First-principles data

At the r2SCAN on HSE06 geometries level, the Cr_B defect in boron nitride in F-43m (charge state 0, total spin 3/2, approximate point group C2v) shows a net spin on all the B atoms of 0.21 electrons, a net spin on all the Cr atoms of 2.57 electrons and a net spin on all the N atoms of 0.22 electrons.